atomic I adsorbed on Si-terminated NbSi2(10-12) precovered with 7.8 F per nm² (1.53 nm² cell) was studied in RPBE//rev-vdW-DF2 (remark: the same calculation in rev-vdW-DF2 missed its lab check on clean surfaces; the surface itself rearranges; the layer has a lower arrangement that the search missed), where its adsorption energy ΔE_ads (exothermic negative) equals -1.91 eV and its ΔΔE_ads vs. clean surface (positive = weaker binding) equals 0.34 eV.

the cleavage of SiCl4* into SiCl3* and Cl* on the (111) face of Ni/Si-terminated NiSi predosed with 1.9 acac per square nanometre (1.54 nm² cell, acac: acetylacetonate) was studied in harmonic transition-state theory on r²SCAN+rVV10//rev-vdW-DF2 (remark: the same calculation in rev-vdW-DF2 missed its lab check on clean surfaces' barriers; the barrier may be too low, as DFT didn't follow the whole path; may be too fast, as any rise to the separated fragments isn't counted), where its 200 °C forward rate constant, log10(k/s⁻¹) equals 3.6, its 300 °C forward rate constant, log10(k/s⁻¹) equals 5.4, its 400 °C forward rate constant, log10(k/s⁻¹) equals 6.6 and its log10(s_r) at 300 °C, with s_r the reactive sticking coefficient without blocking by the layer equals -6.1.

Within RPBE on rescaled rev-vdW-DF2 geometries, an interstitial B atom beneath the NiSi2(111) surface with Si termination (B areal density 2.0 nm⁻², energetically preferred site in the top 2.58 Å of the solid) (remark: the same calculation in rev-vdW-DF2 missed its lab check on pure metals; a host atom moved far off its site; metastable, as a structure with a displaced host atom lies lower) is found to have a reaction energy ΔE for BH3(g) → absorbed B + 3/2 H2(g) (ΔE < 0 exothermic) of 1.48 eV and a relative energy vs. surface B of 0.41 eV.

A defect pair of Si-site Zr and O-site N in quartz (SiO2) (P3221) (most stable configuration of each charge state) was studied in DD-r²SCAN (remark: the pair may not be bound; depends on the cell's size; not checked against measurements), where its pressure derivative of the (+1/0) level position above the valence-band maximum equals 100 meV/GPa and its shift per unit pressure of the (+1/0) trap depth measured from the conduction band edge, E_C − E_T equals 29 meV/GPa.

Within HSE06-D3(BJ)//r²SCAN+rVV10, the etch step (*Ge)(*Si)(*SiCl)GeCl + H(g) → (*Si)(*SiCl)GeHCl + *Ge• (H• breaking the Ge-Ge back bond) on Si0.5Ge0.5(100)-(2×1), with one Cl on each dimer atom (at a site with one Ge that starts bonded to Cl at 2.16, Si at 2.40, Si at 2.47 and Ge at 2.44 Å, whose 2.44 Å bond breaks, 1.22 nm² cell) (remark: its k-points omit Γ, so the gap may be too wide; one random arrangement of the alloy) is found to have a theoretical energy gap E_g of the thin slab with its surface states prior to the reaction of 1.89 eV, a slab HOMO energy vs. vacuum before the reaction step of -6.61 eV, an E_LUMO (slab, before reaction, vs. vacuum) of -4.72 eV and a theoretical energy gap E_g of the thin slab with its surface states after reaction, before product desorption of 0.93 eV.

Within r²SCAN + a Boltzmann size-effect model, orthorhombic Lu2Ni2Al (Immm) ((111) single crystal, transport along [1-10], fully diffuse surface scattering (p = 0)) (remark: not checked against measurements; its bulk resistivity comes from a calculation that missed its lab check) is found to have a film resistivity ρ at t = 5 nm, T = 295 K of 57.2 μΩ-cm, a film resistivity ρ at t = 10 nm, T = 295 K of 44.3 μΩ-cm and a film resistivity ρ at t = 20 nm, T = 295 K of 37.6 μΩ-cm.

A defect pair of an interstitial H atom and Si-site vanadium in 4H-SiC (4H polytype, charge +1, spin 1/2, on the quasi-cubic site of Si, about C1 symmetry, nucleus: C with 4 Si at 1.85 to 1.89 Å, 3.95 Å from the atom with the most spin) was studied in HSE06, where its smallest-magnitude principal value of the ¹³C hyperfine tensor equals 6.98 MHz, its middle principal component of the carbon-13 HFC tensor (ordered by magnitude) equals 7.13 MHz, its A(¹³C) principal value (largest in magnitude) equals 10.6 MHz and its core-polarization contribution to the ¹³C isotropic hyperfine coupling constant equals -0.87 MHz.

The etch step HF(g) → F (on 1 Zn) + H (on 1 S), with the surface's Zn-S parted (HF splitting its H-F bond, starting over Zn and S) on zinc blende ZnS(110), unpassivated (lateral cell area of 1.22 nm²) was studied in RPBE//r²SCAN+rVV10 (remark: not checked against measurements; the product is barely a minimum), where its E_a,rev equals 0.01 eV.

Within LAK on r²SCAN geometries, an O atom (bonded to 3 In; to 4 In without the defect; 3.02 Å from the defect) at an O vacancy holding one H (charge -1; as H on metal; the missing O was bonded to 3 In; nearest metals In at 2.0 Å, In at 2.1 Å, In at 2.3 Å, In at 3.1 Å and In at 3.3 Å) in amorphous 4:1:1 indium-gallium-zinc oxide (remark: such values missed their lab check; a learned potential made the glass; metals trap two of the electrons, and in HSE06 such forms are almost never as stable as charge +1; includes a lasting rearrangement of the glass) is found to have a NQCC C_Q for ¹⁷O of 4.38 MHz.

Within HSE06, Cd-site Sb in sphalerite-type CdTe (overall spin moment 0 μB when the defect charge is +1, 1 μB when it is 0) (remark: one vibration describes it poorly; from an extrapolated curve; such barriers missed their lab check, and real ones can be far lower) is found to have a nonradiative electron capture barrier in the Marcus approximation, charge state +1 before capture of 0.12 eV.

Within HSE06 ΔSCF on r²SCAN+rVV10 geometries, a Mo atom (in F5Mo; bonded to 5 F, and to O of the surface) of reacted MoF6 (split into F5Mo (on O) and F (on Hf)) on aminated monoclinic HfO2(001), with 3.8 bridging NH2 and 3.8 bridging OH per nm² (coverage 0.95 per nm²) (remark: not checked against measurements; the surface is metastable, as it has a lower form; other products may be lower; less sure, as electrons probably drifted into a level that the hole pulls down; less sure for a transition metal in a compound) is found to have a Mo 3d5/2 chemical shift referenced to the molybdenum atom bonded to 6 F in the free MoF6 molecule of -5.17 eV.

Si on C's site near the interface of nitrided SiO2 on the polar faces of 4H-SiC (3.1 Å into the 4H-SiC from interface 2, the C face, (000-1), of 4H-SiC against nitrided SiO2, at a site bonded to 4 Si, Fermi level at the VBM of 4H-SiC, against Si and graphite) was studied in HISS (remark: one site in one model; not converged with the cell's size; not checked against measurements), where its formation energy of the +1 charge state equals 2.77 eV.

Within r2SCAN, one Ir atom incorporated in the a-SiC:H network with 42% H (charge state 0, averaged over cells) (remark: the glass is a bond-switching model; charge or spin leaves the guest in some cells) is found to have a M_tot (migration transition state) of 1 μB, a first-neighbor distance of Ir at the saddle point for migration of 1.67 angstrom and a strain energy of the glass at the transition state of migration of 6.08 eV.

A defect pair of Al-site Ti and Al-site Sc in wurtzite AlN (P63mc) (charge -1, spin 1, about Cs symmetry, nucleus: Sc with 4 N at 2.05 to 2.09 Å, part of the defect, 2.85 Å from the atom with the most spin) was studied in HSE06, where its ∫(ρ↑ − ρ↓) dV over the atom's Voronoi cell equals 0.197 electrons, its s contribution to the site's PAW-sphere spin magnetisation equals 0.002 electrons, its site-projected net spin of p character (PAW sphere) equals 0.013 electrons and its d-orbital spin population in the atom's PAW sphere equals 0.154 electrons.

Within LAK on r²SCAN geometries, a Ga atom (bonded to 4 O; 3.45 Å from the defect) at interstitial H (charge -1; as a hydroxyl; nearest metals Zn at 2.3 Å, Zn at 2.4 Å, In at 2.4 Å, Zn at 2.5 Å and Ga at 3.3 Å) in amorphous 2:1:2 indium-gallium-zinc oxide (remark: such values missed their lab check; a learned potential made the glass; it may ionize in a larger cell; metals trap two of the electrons, and in HSE06 such forms are almost never as stable as charge +1) is found to have a ⁷¹Ga quadrupole coupling C_Q (eQV_zz/h) of 7.6 MHz.

Within r²SCAN on HSE06 geometries, a defect pair of an interstitial O atom and S at a substitutional site in diamond-cubic Ge (at the measured lattice, charge +1, spin 1/2, about C1 symmetry, nucleus: O with 2 Ge at 1.76 to 1.80 Å, part of the defect, 3.68 Å from the atom with the most spin) (remark: in a test radical the isotropic part was over 25% off the all-electron value) is found to have a ¹⁷O isotropic hyperfine coupling constant of -1.80 MHz and a ¹⁷O dipolar hyperfine coupling T (A∥ = a_iso + 2T) of -0.58 MHz.